Simulation summary

We ran HSE06-D3(BJ)//r2SCAN+rVV10 on the reaction O-H* + SiMe3(NHSiMe3) → O-SiMe3* + SiMe3(NH2) (first ligand exchange) on amorphous SiO2 with an areal OH density of 4.1 groups/nm² (A = 1.45 nm² per surface cell) (remark: not checked against measurements; one patch of a glass that a learned potential made) and found that its adsorption energy before reaction (negative if bound) is -1.25 eV, its reaction energy (from the separated reactants to the separated products) is -0.80 eV, its reaction energy (from the separated reactants to the separated products, at the best site found) is -0.90 eV, its reaction energy (from the separated reactants to the adsorbed products, before desorption) is -1.55 eV and its desorption energy of the gaseous product is 0.74 eV.